With RPBE against the same structure, we obtain for lutetium tantalate (P2<sub>1</sub>) (compare: structure) an E − E<sub>ref</sub> (RPBE, ref: lower-energy structure in the trial report) of 96 meV atom⁻¹. Calculations on KMgP<sub>3</sub>O<sub>9</sub> (R3) with DFT-HSE06 yield a computed smallest direct gap of 7.55 eV. With DFT-PBE, we obtain for RbCrO<sub>2</sub> (R-3m) a net magnetization of 0.00 μB/atom. With r2SCAN0, we obtain for RbBeSiF<sub>7</sub> (P3m1) a net magnetization of 0.00 μB/atom.